B6N5P (R3) (-2.4% biaxial strain in the (0001) plane) was studied in PBEsol, where its εs equals 8.